First-principles data

compound & symmetry & theory & result \\
\hline
Ca2MgIr4P3 & P-4m2 & DFT-r2SCAN & stiffness coefficient c11 227 GPa; stiffness coefficient c12 128 GPa; stiffness coefficient c13 122 GPa; stiffness coefficient c33 237 GPa; stiffness coefficient c44 63.4 GPa; stiffness coefficient c66 93.7 GPa \\
SrSc4O6 & Cmcm & DFT-r2SCAN & stiffness coefficient c44 67.2 GPa; stiffness coefficient c55 81.5 GPa; stiffness coefficient c66 114 GPa \\
C4H12N2NiO6S2 & P21/c & r²SCAN+rVV10 & stiffness coefficient c11 49.8 GPa; stiffness coefficient c12 14.6 GPa; stiffness coefficient c13 13.3 GPa; stiffness coefficient c22 28.1 GPa; stiffness coefficient c23 21.1 GPa; stiffness coefficient c33 45.0 GPa \\
rhombohedral NiSe & - & DFT-r2SCAN & stiffness coefficient c11 151 GPa; stiffness coefficient c12 31.1 GPa; stiffness coefficient c13 34.4 GPa; stiffness coefficient c33 163 GPa; stiffness coefficient c44 40.7 GPa; stiffness coefficient c14 -5.8 GPa \\